Simulation summary

Task: estimate the HSE06-D3(BJ)//r2SCAN+rVV10 result for the ligand transfer F* + SiCl4 → Cl* + SiFCl3, which hands Cl to a top Ga atom (originally bonded to 5 F) on GaF3(01-12) at its fivefold site (2.01 nm² cell) (remark: r2SCAN+rVV10 missed its lab check on barriers; a more strongly bound state lies off this path).
Answer: maximum energy climb along the path through desorption, from any state to a later one 0.39 eV

Task: estimate the DFT (LDA) result for antipolar orthorhombic (Pbca) Hf0.5Zr0.5O2 with Sc on 12.5% of the cation sites and compensating vacancies on 3.12% of the O sites (clamped to the polar phase's (001) plane at 0% biaxial strain, in its own lowest orientation, one quasi-random Hf14Zr14Sc4O62 cell) (remark: not checked against measurements).
Answer: energy referenced to the polar Pca21 film -4.5 meV per formula unit

Task: estimate the DFT-HSE06 result for an In vacancy near the interface of HfO2 on In-terminated InAs(001) (3.5 Å into the InAs from interface 2, the lower cation-terminated (001) face of InAs against HfO2, at a site bonded to 4 As) (remark: one site in one model; one charge is only metastable; not converged with the cell's size; this method missed its lab check).
Answer: Fermi level position above the InAs VBM where the stable charge state changes between -1 and -2 0.96 eV, CTL (-1/-2) depth below the InAs CBM -0.72 eV, (-1/-2) charge transition level above the a-HfO$_2$ VBM 3.08 eV and trap depth below the conduction band of amorphous HfO$_2$, -1/-2 transition 2.47 eV

Task: estimate the rev-vdW-DF2//r2SCAN+rVV10 result for O$_2$ adsorbate on Ge(111) with a complete Ge–H termination layer (associative (non-dissociative) adsorption at 0.80 nm⁻²) (remark: not checked against measurements; at best metastable, as a reacted form is lower in r2SCAN+rVV10).
Answer: adsorption energy, defined as E(adsorbate/surface) − E(surface) − E(free adsorbate) -0.07 eV

Q: What does DFT-PBEsol give for ZrO$_2$:Sn (Pca2₁, Sn on 6.25% of cation sites) ((111) film, +2% biaxial strain, one Zr$_{30}$Sn$_2$O$_{64}$ SQS) (remark: not checked against measurements)?
A: The calculated E$_g$ (counting any defect levels) is 3.60 eV.

Q: What does rev-vdW-DF2 give for the reaction Si3H8* → SiH3SiH2* + SiH3* on Si-terminated NbSi2(10-12) precovered with 16.9 Nb per nm² (1.53 nm² cell) (remark: this method missed its lab check on clean surfaces' barriers; the surface itself rearranges; the layer rearranges into a lower form than its reference; the layer is metastable; only an estimate, as no saddle converged; a reactant or product has no intact minimum; the clean surface's value is doubtful)?
A: The E$_{TS}$(covered) − E$_{TS}$(clean), both relative to the gas phase is -0.92 eV.

Q: What does HSE06 + transition-state theory with r2SCAN prefactors give for an O vacancy in amorphous In-Ga-Zn oxide (In:Ga:Zn = 3:2:1) (remark: a learned potential made the glass; not checked against measurements)?
A: The standard deviation across samples of the Arrhenius activation energy of defect diffusion, charge state +2, 100 to 400 °C is 0.23 eV.

Task: estimate the PBE0-D3(BJ)/SMD//B3LYP-D4 with no outer waters result for the reaction [Co(H$_2$O)$_6$]²⁺ + C$_5$H$_7$NO$_4$²⁻ ⇌ [Co(C$_5$H$_7$NO$_4$)(H$_2$O)$_3$] + 3 H$_2$O in aqueous solution (ligand, in any protonation state: L-glutamate) (remark: the same calculation in ωB97M-V/SMD missed its lab check; the method's mean absolute error on like measurements is 10.0 log units).
Answer: base-10 logarithm of the binding constant K at 25 °C 21.2